{"formula": "ordered Ga0.875Al0.125Sb", "sg": "Pmm2, #25", "case": "biaxially strained by -1.6% in the (001) plane", "xc": "PET-MAD-S 1.6 (machine-learned potential)", "E(ε) − E(0) [meV/atom]": 3.537, "average in-plane stress (tensile positive) [GPa]": -1.251}
{"formula": "α-CsSnI3", "sg": "Pm-3m", "case": "-1.2% uniaxial strain along [111]", "xc": "WC", "E(ε) − E(0) [meV/atom]": 0.251, "σ (uniaxial, tension positive) [GPa]": -0.139}
{"formula": "Ba3ZrSn2O9", "sg": "Cmmm, #65", "case": "biaxially strained by -0.75% in the (001) plane", "xc": "DFT-PBE", "E(ε) − E(0) [meV/atom]": 1.723, "average in-plane stress (tensile positive) [GPa]": -2.293}
{"formula": "TiVCo2Si2", "sg": "P21/m", "case": "+2% biaxial strain in the (001) plane, other dimensions held", "xc": "DFT (LDA)", "E(ε) − E(0) [meV/atom]": 13.88, "average in-plane stress (tensile positive) [GPa]": 9.024}